[r2SCAN+D3(BJ)] Be2CuGaTe4 (I-42m): calculated widest gap near the Fermi level = 1.095 eV, calculated gap between filled and empty levels = 1.095 eV
[DFT-PBEsol] BaRhPd2Ga4 (R-3m): lowest optical phonon at the zone centre (negative if imaginary) = 70.01 cm⁻¹
[r2SCAN+D3(BJ)] Rb2AsP2 (Fmmm), neutral missing Rb atom (8-fold site), 50-atom cell, μi = μi(pure element): formation energy = 2.1 eV
[DFT-PBEsol] Ti5ZnGa2 (I4/mmm): density of states within about 0.2 eV of the Fermi level = 0.930 states/eV per atom, shear modulus (Hill average) = 63.01 GPa, Young's modulus (Hill average) = 161.6 GPa, elastic constant C11 = 187.5 GPa, elastic constant C12 = 83.33 GPa, elastic constant C13 = 100.9 GPa
[r2SCAN+D3(BJ)-ATM] InGa3Al2N6 (C222), neutral Ga self-interstitial, calculated in a cell of 24 atoms: calculated widest gap near the Fermi level = 0.951 eV, calculated gap between filled and empty levels = 0.000 eV
[DFT-r2SCAN] K2MgZrSe2S2 (P2/m): bulk modulus = 46 GPa
[DFT-r2SCAN] FeCo2B (Pnma): density of states within about 0.4 eV of the Fermi level = 0.634 states/eV per atom, spin polarisation near the Fermi level = -56.52 %, largest spin moment on one atom = 2.865 μB
[DFT (LDA)] Ta2Ru5As (Pbam), Nb substituting for Ta, 1-in-8 replacement: density of states within about 0.4 eV of the Fermi level = 0.512 states/eV per atom
[DFT-PBEsol] MgSc3Ir2 (110) (P4/mmm), 8.8-Å-thick slab: work function = 3.7 eV
[DFT (LDA)] Ti2MnTe6 (P-3m1), neutral Ti-on-Mn antisite, 36-atom cell, from the pure elements (remark: doubtful: it includes the strain energy of another functional's geometry): formation energy = -1.6 eV
[DFT-HSE06] CsRbCd2P2 (P-3m1): volume = 32 Å³ per atom
[OFR2] TaIr (Pmma): density of states within about 0.4 eV of the Fermi level = 0.767 states/eV per atom